| formula | space group | method | result | lab value |
|---|---|---|---|---|
| Pb3SnS3I2 | P3m1, no. 156 | r²SCAN+rVV10 | density-of-states mass of the electrons 0.35 mₑ; electron mass in the lightest direction 0.33 mₑ; electron mass in the heaviest direction 0.60 mₑ; electrons' distance to the next band at their edge 1.25 eV; density-of-states mass of the holes 0.25 mₑ; hole mass in the lightest direction 0.21 mₑ | - |
| NaGeAs | R3m | r²SCAN+rVV10 | density-of-states mass of the electrons 0.98 mₑ; electron mass in the lightest direction 0.22 mₑ; electron mass in the heaviest direction 0.54 mₑ; electrons' distance to the next band at their edge 1.79 eV; density-of-states mass of the holes 2.31 mₑ; hole mass in the lightest direction 0.14 mₑ | - |
| CsNiI3 | P63/mmc, no. 194 | r²SCAN+rVV10 | density-of-states mass of the electrons 4.91 mₑ; electron mass in the lightest direction 2.68 mₑ; electron mass in the heaviest direction 9.43 mₑ; electrons' distance to the next band at their edge 0.31 eV; density-of-states mass of the holes 5.56 mₑ; hole mass in the lightest direction 1.82 mₑ | - |
| Tl2CaZrS4 | C2/c, no. 15 | DFT-r2SCAN | density-of-states mass of the electrons 3.51 mₑ; electron mass in the lightest direction 1.22 mₑ; electron mass in the heaviest direction 3.45 mₑ; electrons' distance to the next band at their edge 0.07 eV; density-of-states mass of the holes 0.40 mₑ; hole mass in the lightest direction 0.19 mₑ | - |
| Bi2ZnO4 | I222, no. 23 | DFT-r2SCAN | density-of-states mass of the electrons 2.14 mₑ; electron mass in the lightest direction 0.24 mₑ; electron mass in the heaviest direction 23.16 mₑ; electrons' distance to the next band at their edge 0.10 eV; density-of-states mass of the holes 7.97 mₑ; hole mass in the lightest direction 2.66 mₑ | - |
| B1 AgBr | - | DFT-r2SCAN | density-of-states mass of the electrons 0.22 mₑ; electron mass in the lightest direction 0.22 mₑ; electron mass in the heaviest direction 0.22 mₑ; electrons' distance to the next band at their edge 5.00 eV; density-of-states mass of the holes 5.10 mₑ; hole mass in the lightest direction 0.65 mₑ | electron mass = 0.288 m_e (rocksalt, polaron mass, cyclotron resonance), hole mass = 0.79 m_e (single crystal, polaron mass; one of two values from band anisotropy, cyclotron resonance) |
| Cu2SO4 | Fddd | r²SCAN+D4 | density-of-states mass of the electrons 0.92 mₑ; electrons' least distance to the next band, among the states near their edge 0.90 eV; electron mass in the lightest direction 0.52 mₑ; electron mass in the heaviest direction 1.27 mₑ; electrons' distance to the next band at their edge 1.13 eV; density-of-states mass of the holes 7.82 mₑ | - |